Simulation summary

- Zn$_2$HgTe$_3$ [I2$_1$2$_1$2$_1$, no. 24]: r2SCAN energy of mixing from ZnTe and HgTe in the P6422 structure 11.12 meV/atom
- ZnHg$_2$Te$_3$ [I2$_1$2$_1$2$_1$, no. 24]: PBEsol (remark: doubtful: the cell and its end members may not have kept one structure) energy of mixing from ZnTe and HgTe in the P6422 structure 8.912 meV/atom
- ZnHg$_5$Te$_6$ [I222, no. 23]: mBEEF (remark: doubtful: it includes the strain energy of another functional's geometry) energy of mixing from ZnTe and HgTe in the P6422 structure 8.080 meV/atom